Crystal, Space group, Theory, Remark, Result
tetragonal MnK2CsCl5, I4/mcm, r²SCAN+U+rVV10, -, electron occupation of the 5p subshell per cesium atom 6.0; occupied Cs 5p band center relative to the valence band maximum -6.27 eV; electron occupation of the 3p subshell per potassium atom 6.0; occupied K 3p band center relative to the valence band maximum -11.74 eV; electron occupation of the 3d subshell per manganese atom 5.2; occupied Mn 3d band center relative to the valence band maximum -2.55 eV
CuNiV4O12, C2, HSE06, -, calculated smallest direct gap 3.38 eV
rhombohedral C9H6N12S4Zn4, R3m, r²SCAN+rVV10, -, electron occupation of the 1s subshell per hydrogen atom 0.7; occupied H 1s band center relative to the valence band maximum -7.54 eV; electron occupation of the 3p subshell per sulfur atom 4.6; occupied S 3p band center relative to the valence band maximum -1.85 eV
C13H19AlCl2N2, C2/c, r²SCAN+rVV10, -, shortest H–C distance 1.08 angstrom; shortest N–C distance 1.34 angstrom; NN C–C separation 1.39 angstrom; shortest N–Al distance 1.89 angstrom; shortest Al–Cl distance 2.12 angstrom
monoclinic Cu2Pa3Si4, C2/m, r2SCAN, -, average Bader volume of Pa 21.4 Å3; average Bader volume of Cu 15.4 Å3; average Bader volume of Si 17.8 Å3
triclinic C17H10ClN3O2, P-1, r²SCAN+rVV10, -, electron mass 16° off the a-axis 3.3 m_0; effective mass of electrons at an angle of 14° to [1−11] 5.1 m_0; effective mass of electrons at an angle of 26° to [011] 14 m_0
monoclinic Mo2Fe2KO10H3, C2/m, r²SCAN+U, -, electron mass 4° off the a-axis 3.5 m_0; electron effective mass along b 4.6 m_0; electron effective mass at 4° from the normal to the ab plane 7.2 m_0
monoclinic PbCs2F8, C2/m, r²SCAN+SOC, -, valence-band spin splitting Δ_v 0.00 meV; spin-splitting parameter α of the valence band 0.00 eV Å; conduction band spin-splitting energy 0.00 meV; linear spin-splitting coefficient of the conduction band 0.00 eV Å
KHg2PdF8, P-1, r2SCAN, -, conduction-band effective mass 26.00 m_0
monoclinic FeSb3P4O16, Pm, r²SCAN+U, -, electron occupation of the 3d subshell per iron atom 5.6; occupied Fe 3d band center relative to the valence band maximum -7.32 eV; electron occupation of the 5s subshell per antimony atom 1.7; occupied Sb 5s band center relative to the valence band maximum -6.48 eV; electron occupation of the 5p subshell per antimony atom 1.3; occupied Sb 5p band center relative to the valence band maximum -5.33 eV
tetragonal Zn2Ni5Ta, I4/mmm, r2SCAN, "metallic, and in good metals electrons carry most of the heat", Pugh's ductility index (B/G) 2.13; longitudinal sound velocity 5.53 km/s; transverse elastic wave velocity v_t 2.97 km/s; average sound velocity 3.31 km/s; Debye temperature T_D 433 K; theoretical minimum κ_L 1.2 W/m-K
tetragonal IrMo4Ta5, P4/mmm, r2SCAN, -, imaginary part of the interband dielectric function at 3 eV 18; imaginary part of the interband dielectric function at 5 eV 17
trigonal CaTlRbBr6, P-31c, r²SCAN+rVV10 shifted to the HSE06 gap, -, static index of refraction (electronic only) 1.86; high-frequency dielectric constant 3.46; refractive index at 589 nm 1.96; birefringence in the long-wavelength limit 0.024; birefringence at 589 nm 0.041; Abbe value 8.6
monoclinic Sr2GeS4, P21/m, r²SCAN+rVV10, -, Pugh's ductility index (B/G) 2.11; longitudinal sound velocity 4.26 km/s; transverse elastic wave velocity v_t 2.29 km/s; average sound velocity 2.56 km/s; Debye temperature T_D 261 K; theoretical minimum κ_L 0.58 W/m-K
monoclinic Y5Ge2O12, C2/m, r2SCAN, -, electron occupation of the 2p subshell per oxygen atom 4.9; DOS-weighted average of E − E_F over occupied O 2p states -1.75 eV
Sc6P2S3, C2/m, r2SCAN, -, elastic stiffness C11 161 GPa; elastic stiffness C12 47.5 GPa; elastic stiffness C13 59.9 GPa; elastic stiffness C22 163 GPa; elastic stiffness C23 59.5 GPa; elastic stiffness C33 159 GPa